Q: What does HSE give for Be at the C position (Be_C) in 4H-SiC (4H polytype, charge -1, spin 1/2, on the quasi-cubic site of C, about Cs symmetry, nucleus: Si with 3 C at 1.90 to 1.91 Å and 1 Be at 1.97 Å, 1.97 Å from the atom with the most spin, mean of 2 alike) (remark: the isotropic part lacks core polarization)?
A: The principal ²⁹Si hyperfine value (smallest in size) is 24.8 MHz, the principal ²⁹Si hyperfine value (middle in size) is 24.9 MHz and the principal ²⁹Si hyperfine value (largest in size) is 27.1 MHz.